First-principles data

PBE+D3(BJ) gives ordered Hf0.5Zr0.5Se1.25Te0.75 in Pm (+1.2% (100) biaxial strain) an atomic volume of 26.5 Å³/atom. revTPSS gives WTiO4 in I-4m2 (at p = 20 GPa) a mean density of states in a window of roughly ±0.2 eV centred on EF of 0.236 states/eV per atom. SCAN predicts that TaW7 in C2/m (-2.25% (001) biaxial strain) has a mean density of states in a window of roughly ±0.2 eV centred on EF of 0.378 states/eV per atom. rigid-ion Morse (force field) gives ordered Mg2Ge0.5Sn0.5O4 in P3m1 an atomic volume of 11.9 Å³/atom. rigid-ion Morse (force field) predicts that Co3Al2GeO8 in Imm2 (under uniaxial strain of -1.5% in the [100] direction) has an atomic volume of 9.8 Å³/atom. r2SCAN meta-GGA gives ordered Sn0.5Si0.5O2 in C2/m (ε_biax = +2% in the (100) plane, all other strains zero) a theoretical Eg of 3.29 eV. DFT (PBEsol) predicts that MnFeNi2 in Pmmm (-2.4% (001) biaxial strain) has a cell length a of 2.417 angstrom, a cell parameter along the b axis of 3.450 angstrom, a c lattice constant of 5.030 angstrom, a crystal density of 9.035 g/cm3, an avg. NN distance rNN of 2.417 angstrom and a minimum distance from Mn to its nearest neighbors of 2.417 angstrom. MACE-MPA-0 (machine-learned potential) predicts that Li2AgAs in Cmcm (remark: without LO-TO splitting) has a maximum zone-center phonon frequency (no LO-TO splitting) of 362 cm⁻¹.